DFT results

PBEsol + harmonic transition-state theory on rescaled r2SCAN geometries and vibrations predicts that an additional O atom in a-Ru72B28 (ensemble average over cells, tunneling effects ignored) (remark: not checked against measurements; a most stable site has a host atom moved to another place, and a lower one may have been missed; an unconverged hop may be higher; leaves out a cell with no converged saddle; for H in metallic glasses such barriers are mostly above the measured ones; a learned potential made the glass; may be off by several orders of magnitude) has a log10 of the diffusion coefficient in m²/s at 25 °C of -35.7, a log10 of the diffusion coefficient in m²/s at 100 °C of -29.9 and a log10 of the diffusion coefficient in m²/s at 400 °C of -19.7.